How well do first-principles methods describe Fe2N (Pbcn)?

Net moment. In the lab it is 0.033 μB (saturation moment per atom, ζ, 0 K). Calculations give 1.271 μB/atom with SCAN, 0 μB/atom with r2SCAN, 0.91 μB/atom with PBEsol and 0.993 μB/atom with PBE.

Bulk modulus. Experiment gives 162 GPa (ζ). Calculations give 260 GPa with PBEsol.

Formation energy. Measurements give -3.8 kJ/mol, or -0.0131 eV/atom (formation enthalpy, orthorhombic, 298 K) and -0.9 kcal/mol, or -0.013 eV/atom (formation enthalpy, ζ orthorhombic). Calculations give -0.17 eV/atom with PBEsol, -0.004 eV/atom with r2SCAN and -0.09 eV/atom with PET-OMat-S (machine-learned potential).